Calculated properties

formula	functional	remark	d(Ta–N) at the transition state for the bond being cleaved [Å]	net Bader charge of the adsorbate at the transition state [e]	E_ZPE(TS) − E_ZPE(IS) [eV]
the reaction Ta(CH3)(NH)Cl2* → Ta(CH3)Cl2* + NH* on N-terminated ε-TaN(10-11)	rev-vdW-DF2	the saddle has no imaginary mode on a rigid slab; the barrier may be far too high, as the path may not begin at the reactant's lowest pose	2.87	-0.82	-0.03